{"formula": "AgAuCuPSe4", "sg": "#82", "xc": "MS-PBEl", "ΔEf [eV atom⁻¹]": 0.0}